Simulation summary

BaNiZrS3 (space group Cmcm)
functional: r2SCAN
11 component of the elastic stiffness tensor in Voigt notation: 159 GPa
12 component of the elastic stiffness tensor in Voigt notation: 48.8 GPa
13 component of the elastic stiffness tensor in Voigt notation: 28.7 GPa
22 component of the elastic stiffness tensor in Voigt notation: 115 GPa
23 component of the elastic stiffness tensor in Voigt notation: 46.2 GPa
33 component of the elastic stiffness tensor in Voigt notation: 183 GPa

Pd₆Au₅Al (space group No. 71)
functional: r2SCAN
DOS(EF) (with SOC): 0.28 per eV per atom

SrHf3As4 (space group P63/mmc)
functional: r2SCAN
average QTAIM atomic volume of Sr: 19.3 Å^3
average QTAIM atomic volume of Hf: 14.3 Å^3
average QTAIM atomic volume of As: 28.3 Å^3

Fr2CmO3 (space group Cmc21)
functional: r2SCAN
abs(ms) on Cm (SOC): 5.30 μB
total spin magnetic moment with spin-orbit coupling: 5.84 μB per formula unit

CsAgCeBr₆ (space group No. 163)
functional: r2SCAN + spin-orbit coupling
VB spin splitting: 0.00 meV
VB spin-splitting coefficient α: 0.00 eV Å
conduction band spin-splitting energy: 0.00 meV
conduction-band spin-splitting coefficient α: 0.00 eV Å

Rb2NaTi3F12 (space group P21/m)
functional: r2SCAN+U
depth of the opposite-spin VBM below the overall VBM: 0.10 eV
E_CBM(opposite spin) − E_CBM: 0.22 eV

TiTa₂B₂ (space group No. 127)
functional: r2SCAN
density of electronic states at εF: 0.58 per eV per atom

K₂NiTiSe₄ (space group No. 15)
functional: r2SCAN+rVV10
average QTAIM atomic volume of K: 22.9 Å^3
average QTAIM atomic volume of Ni: 14.2 Å^3
average QTAIM atomic volume of Ti: 10.7 Å^3
average QTAIM atomic volume of Se: 38.8 Å^3

Ca3In2N4 (space group C2/c)
functional: r2SCAN
electron effective mass mn* (density of states): 0.21 m_0
effective conduction band density of states (300 K): 2.5e+18 cm⁻³
energy separation to the next conduction band: 1.34 eV
mh: 0.81 m_0
mdh*: 0.89 m_0
effective DOS Nv (T = 300 K): 2.1e+19 cm⁻³

SrPdAl₃ (space group No. 107)
functional: r2SCAN
ε2 at 0.5 eV excluding the intraband (Drude) term: 30
ε2 at 0.75 eV excluding the intraband (Drude) term: 31
ε2 at 1 eV excluding the intraband (Drude) term: 43
ε2 at 1.25 eV excluding the intraband (Drude) term: 34
ε2 at 1.5 eV excluding the intraband (Drude) term: 27
ε2 at 2 eV excluding the intraband (Drude) term: 14

LaMgAl (space group P-62m)
functional: r2SCAN
formation energy per atom: -0.34 eV/atom

Cu₅Zn₂ (space group No. 15)
functional: r2SCAN
atomic volume: 12.0 Å^3/atom

Y₃Mg₃PdCuAg (space group No. 174)
functional: r2SCAN
remark: metallic, and in good metals electrons carry most of the heat
Pugh's ratio B/G: 3.03
longitudinal sound velocity: 4.29 km/s
speed of sound (transverse waves): 2.05 km/s
Debye-averaged speed of sound: 2.31 km/s
Debye temp.: 245 K
minimum lattice contribution to the thermal conductivity: 0.59 W/m·K

Fr₃KCd₂F₉ (space group No. 164)
functional: r2SCAN
atomic volume: 19.7 Å^3/atom

Y2Pd4Ga3Al (space group P-4m2)
functional: r2SCAN
4d-projected electron count per Y site in the occupied bands: 1.9
occupied Y 4d band centre relative to EF: -2.45 eV
4d-projected electron count per Pd site in the occupied bands: 9.2
occupied Pd 4d band centre relative to EF: -3.68 eV
4s-projected electron count per Ga site in the occupied bands: 1.2
occupied Ga 4s band centre relative to EF: -6.87 eV

Ca3PtCu (space group Pmmn)
functional: r2SCAN
free-carrier plasma energy without interband screening: 3.99 eV
lowest unscreened intraband plasma energy over electric-field directions: 3.03 eV
energy of the lowest plasmon mode: 9.63 eV
plasmonic quality factor −ε1/ε2 at 633 nm: 0.87
opaque-surface solar absorptance α_sol: 40 %
visible light transmittance of a 10 nm film: 50 %